{"compound": "the reaction MoOF4* → MoOF3* + F* on Mo(110) precovered with 7.1 CH3 per nm²", "system": "1.12 nm² cell", "method": "harmonic transition-state theory on RPBE//rev-vdW-DF2", "remark": "the layer rearranges into a higher form than its reference, and a lower one may exist; the barrier may be too high, as the path starts above the reactants' lowest state; may be too fast, as any rise to the separated fragments isn't counted; the reactant is unbound in this method, so this means little", "log10 of the forward rate coefficient in s⁻¹ at 200 °C": 8.2, "log10 of the forward rate coefficient in s⁻¹ at 300 °C": 9.0, "log10 of the forward rate coefficient in s⁻¹ at 400 °C": 9.6}
{"compound": "amorphous In-Ga-O with In:Ga = 2:1", "system": "O atom (bonded to 3 In and 1 Ga at 1.91 to 2.43 Å), quenched, defect-free, sample ID 8", "method": "LAK on r2SCAN geometries", "remark": "such values missed their lab check; a learned potential made the glass", "C_Q(¹⁷O) [MHz]": 3.72}
{"compound": "FE ZrO2(111) (Pca2_1) between (111)-oriented palladium plates with no voltage across them", "system": "6 cation layers, mismatch taken up by straining the fcc Pd, abrupt interfaces, no domain walls, P = 0 taken at cubic fluorite", "method": "RPBE on r2SCAN+rVV10 geometries", "remark": "the same calculation in r2SCAN+rVV10 missed its lab check; includes any change in the interface's bonding", "electron barrier change ΔΦn upon polarization switching (away from the electrode minus toward it) [eV]": 0.15}
{"compound": "the gas-phase dissociative electron attachment e⁻ + CrO2(NEtMe)2 → CrO2(NEtMe) + NEtMe⁻", "method": "B2GP-PLYP-D3(BJ)//ωB97X-D3(BJ)", "remark": "not checked against measurements; the double hybrid and the other functionals disagree; spin-contaminated", "thermochemical threshold Eth(0 K) [eV]": 3.87}
{"compound": "aminated monoclinic HfO2(001), with 3.8 bridging NH2 and 3.8 bridging OH per nm², after adding 3.8 HF per nm²", "system": "one impact of a neutral 50 eV Ar atom, normally incident, aimed 0.12 Å from F at height 0.3 Å and 1.94 Å from Hf at depth 0.8 Å, substrate temperature 0 K, depths relative to the highest substrate atom, negative above it", "method": "r2SCAN molecular dynamics", "remark": "the total energy wasn't well conserved; one trajectory, not a mean", "slab kinetic energy at 191.6 fs [eV]": 17.00, "slab kinetic energy at 313.1 fs [eV]": 13.67}
{"compound": "Ru(CH3C(O)CHC(CH2)O)(acac) adsorbed on Al/Ru-terminated RuAl(110)", "system": "acac: acetylacetonate", "method": "rev-vdW-DF2", "remark": "this method missed its lab check", "ΔE_form (ref. Ru(s), CH4(g), H2O(g), H2(g)) [eV]": 9.23}
{"compound": "vacuum-separated Hf0.5Zr0.5O2 (110) slab containing 8 cation layers and constructed from the monoclinic structure (space group P21/c)", "system": "1 HF adsorbed on each side of the slab per 38 Å² cell, alternating Hf and Zr cation planes", "method": "one-shot HSE06 on r2SCAN+rVV10 orbitals and geometries", "remark": "not checked against measurements; sensitive to the arrangement of H", "IP − IP_bare (each from the bulk valence band edge and averaged over both faces) [eV]": 1.57}
{"compound": "the aqueous equilibrium [Te(C6H5O7)(OH)4]⁻ ⇌ [TeO(C6H5O7)(OH)3]²⁻ + H⁺", "system": "ligand, in any protonation state: citrate", "method": "ωB97M-V/SMD//B3LYP-D4 with 12 explicit outer waters", "remark": "this method missed its lab check; the method's mean absolute error on like measurements is 1.6 log units", "pKa value at 25 °C": 2.5, "standard Gibbs free energy of reaction at 25 °C [kJ mol⁻¹]": 14.2}
{"compound": "bixbyite In2O3", "space_group": "Ia-3", "system": "vacancy-Ga pair (v_In–Ga_In), at In sites with 6 O neighbors (average 2.19 Å) and 6 O neighbors (average 2.19 Å), spin moment 1 μB in the -2 charge state and 0 μB in the -3 charge state, with the -3 charge state in a metastable structure", "method": "r²SCAN", "remark": "one charge is never the lowest (negative U)", "configuration-coordinate difference ΔQ between the q = -2 and q = -3 equilibrium geometries [amu^½ Å]": 2.84, "maximum displacement of any atom between the q = -2 and q = -3 geometries [angstrom]": 0.18}
{"compound": "unpassivated Rh(111) surface", "system": "reaction Cl* + SiMe3* → SiMe3Cl (ligand's removal by a reducing agent's fragment; following SiMe3Cl → SiMe3* + Cl*; the grafted Si is bonded to one Rh of the surface), surface cell area 0.99 nm²", "method": "r2SCAN+rVV10", "remark": "r2SCAN+rVV10's magnetism here may be an artefact", "zero-point correction to the activation barrier [eV]": -0.01, "ZPE contribution to the reaction energy, taken to the separated products [eV]": 0.03}
{"compound": "gas-phase dissociation CrCp(OH)⁺ → CrCp⁺ + OH", "method": "ωB97M-V//ωB97X-D3(BJ)", "remark": "not checked against measurements", "dissociation energy D_0 [eV]": 4.15}
{"compound": "NH3-aided breaking of the Si-Si bond by H2O under aqueous conditions in silicon modeled as the cluster SiH2(OH)-SiH3", "system": "associative attack at 1 molar etchant, with 3 more water molecules included explicitly", "method": "r2SCAN-D4/SMD//B3LYP-D4", "remark": "this method missed its lab check", "Gibbs free energy of association of the separated reactants into the reactant complex at 25 °C [kJ mol⁻¹]": 5.9, "ΔG‡(TS1) vs. separated reactants (Si–O formation + H transfer, 25 °C) [kJ mol⁻¹]": 39.1, "free energy of intermediate 1 (adduct) at 25 °C with respect to the separated reactants [kJ mol⁻¹]": 37.6, "Gibbs free energy of TS2 (Si–Si bond cleavage) relative to the separated reactants at 25 °C [kJ mol⁻¹]": 51.0, "second-intermediate free energy referenced to the free reactants (bond broken, entering group bonded to the centre, 25 °C) [kJ mol⁻¹]": 22.7, "TS3 free energy referenced to the free reactants (H transfer, 25 °C) [kJ mol⁻¹]": 15.6}
{"compound": "ZrN", "space_group": "Fm-3m", "system": "K dissolved, chemical potentials bounded by the elemental phases or spontaneous vacancy formation, competing compounds not considered", "method": "optB86b-vdW on r2SCAN geometries", "remark": "the same calculation in r2SCAN missed its lab check", "Q (V_Zr mechanism, equilibrium, Zr-rich, from the most stable site) [eV]": 6.96, "Q (V_Zr mechanism, equilibrium, N-rich, from the most stable site) [eV]": 4.14}
{"compound": "4H-SiC", "space_group": "P63mc", "system": "interstitial Co atom (Co_i), 4H polytype, charge +1, 2 unpaired electrons, no free-carrier scattering, direction-averaged", "method": "r2SCAN + T-matrix and Boltzmann transport", "remark": "this method missed its lab check on dopants that give free carriers; the defect's scattering is probably a little low; leaves out scattering by the defect's spin or reorientation; rough, as it's largely extrapolated to long waves", "κ_lat(300 K) at a defect concentration of 1×10²¹ cm⁻³ [W/(m·K)]": 77.6}
{"compound": "orthorhombic Hf0.5Zr0.5O2(100) on amorphous Al2O3", "system": "interstitial O (charge -2; 3.4 Å into the amorphous Al2O3 from the interface; nearest its centre are O at 0.0 Å, Al at 1.8 Å and Al at 1.8 Å) in a stack", "method": "PBEsol on HSE06 geometries", "remark": "atoms' shifts narrowly missed their lab check; one small model of the interface; the alloy is an ordered stand-in; includes a wider rearrangement of the stack; a lower structure may be missing", "defect-induced initial-state Al 2p binding-energy shift for one atom 3.2 Å from the defect center (lower-valued of 2 site types at that distance) [eV]": -0.43, "initial-state Al 2p core-level shift (CLS) in binding energy due to the defect for a single atom at 3.2 Å from its centre (higher in value of 2 inequivalent sites there) [eV]": -0.36}
{"compound": "H adatom on Ir(111) already carrying 5.0 CH3C species/nm²", "system": "1.61 nm² surface supercell", "method": "optB88-vdW//rev-vdW-DF2", "remark": "the same calculation in rev-vdW-DF2 missed its lab check on clean surfaces", "E_form (ref. H2(g)) [eV]": -0.42}
{"compound": "gaseous SiF(OMe)3", "system": "name: fluorotrimethoxysilane", "method": "binary-encounter-Bethe (BEB) theory on G0W0 levels//ωB97X-D3(BJ)", "remark": "not checked against measurements", "Maxwellian electron-impact ionization rate coefficient at Te = 2 eV [m³/s]": 1.8e-16, "Maxwellian electron-impact ionization rate coefficient at Te = 3 eV [m³/s]": 1.9e-15, "Maxwellian electron-impact ionization rate coefficient at Te = 5 eV [m³/s]": 1.6e-14, "Maxwellian electron-impact ionization rate coefficient at Te = 10 eV [m³/s]": 9.7e-14}
{"compound": "bare p(2×2)-reconstructed Ge(100) surface (buckled dimers)", "system": "etch step COF2(g) → COF (on 1 Ge) + F (on 1 Ge) (COF2 breaking its C-F bond), 1.28 nm² supercell", "method": "r2SCAN+rVV10", "remark": "its k-points omit Γ, so the gap may be too wide; the saddle covers only a later part of the step", "theoretical band gap of the thin slab at the transition state, including surface states [eV]": 0.67}
{"compound": "single Ge adatom on TiN(111) with 1 ML of O occupying the sites of the next N layer", "method": "transition-state theory on RPBE with r2SCAN+rVV10's prefactor", "remark": "the same calculation in r2SCAN+rVV10 missed its lab check on barriers; an idealized termination", "k_hop per path along the easiest direction (T = 25 °C) [s⁻¹]": 3.2e+08, "k_hop per path along the easiest direction (T = 100 °C) [s⁻¹]": 2.1e+09, "k_hop per path along the easiest direction (T = 250 °C) [s⁻¹]": 1.7e+10, "k_hop per path along the easiest direction (T = 400 °C) [s⁻¹]": 5.5e+10}
{"compound": "gaseous RhO(OH)", "system": "name: hydroxooxorhodium", "method": "binary-encounter-Bethe (BEB) theory on G0W0 levels//ωB97X-D3(BJ)", "remark": "not checked against measurements", "total ionization cross section at an incident electron energy of 70 eV [Å²]": 9.32, "total ionization cross section at an incident electron energy of 100 eV [Å²]": 9.42, "total ionization cross section at an incident electron energy of 200 eV [Å²]": 8.02, "total ionization cross section at an incident electron energy of 500 eV [Å²]": 5.01, "total ionization cross section at an incident electron energy of 1000 eV [Å²]": 3.12}
{"compound": "clean anatase TiO2(101) surface", "system": "surface Ti atom (bonded to 5 O, and to C of the adsorbate; 0.7 Å below the adsorbate-free surface's top heavy atom) beside intact adsorbed AlMe3, adsorbate coverage of 0.86 per nm²", "method": "r2SCAN on r2SCAN+rVV10 geometries", "remark": "less sure, as electrons probably drifted into a level that the hole pulls down", "Bader atomic charge q(Ti) in the core-hole final state, hole charge counted [e]": 2.01}
{"compound": "the reaction Ru(C2H5)Cp(CO)2* → Ru(CH3CH)Cp(CO)2* + H* on Ru(10-15) precovered with 8.9 CO per nm²", "system": "1.69 nm² cell", "method": "optB88-vdW//rev-vdW-DF2", "remark": "the same calculation in rev-vdW-DF2 missed its lab check on clean surfaces' barriers; any barrier to entering the layer is left out", "apparent activation barrier, referenced to the gas-phase reactant [eV]": -1.90}
{"compound": "amorphous In-Ga-O with In:Ga = 3:1", "system": "In atom (bonded to 6 O; 3.06 Å from the defect) at interstitial H (charge +1; as a hydroxyl; nearest metals Ga at 2.4 Å, In at 2.6 Å, In at 2.7 Å, In at 2.8 Å and In at 3.1 Å)", "method": "r²SCAN", "remark": "such values missed their lab check, which had only other elements; a learned potential made the glass", "¹¹⁵In C_Q [MHz]": 132, "electric field gradient asymmetry parameter": 0.35}
{"compound": "Ti(CH3)Cl3* + SiCl3* → Ti(CH3)Cl2* + SiCl4* step on the (0001) surface of Ti5Si3 with mixed Si/Ti termination", "method": "optB88-vdW//rev-vdW-DF2", "remark": "this method puts whole depositions too far uphill; the program warned about an electronic state", "reaction energy with each species adsorbed separately [eV]": 0.56}